DFT results

Ar solute atom at the Σ9 (114) symmetric tilt grain boundary about the [1-10] axis in body-centred cubic Mo (solute coverage of one atom per 0.84 nm²) was studied in RPBE (remark: only its sign in r2SCAN was checked against measurements), where its solute-induced change in the work of separation per solute atom in the Rice-Wang model, lowest-energy site on either fracture surface (negative = embrittling) equals -5.94 eV.

A Ga atom (bonded to 4 O; 3.65 Å from the defect) at an O vacancy (charge +2; the missing O was bonded to 2 In and 1 Ga; nearest metals Ga at 2.3 Å, In at 2.5 Å, Zn at 2.6 Å, In at 2.9 Å and Zn at 3.2 Å) in amorphous InGaZnO4 quenched at 3 K/ps was studied in HSE06 on r2SCAN geometries (remark: such values missed their lab check; a learned potential made the glass; includes a lasting rearrangement of the glass), where its ⁷¹Ga quadrupole coupling constant (C_Q) equals 13.5 MHz.